DFT results

Crystal; Space group; Method; Result
AlN3SiSr; Cc; r²SCAN; bulk modulus 172 GPa
TlGd2CuO4; P21/m; r2SCAN+U+rVV10; "shear modulus G 25 GPa; elastic modulus 64 GPa"
F18Nb3Ni; P-1; r2SCAN+rVV10; calculated band gap 1.0 eV
Hf2N4Si; Fd-3m; GGA-PBEsol; total magnetic moment per atom 0.0 μB/atom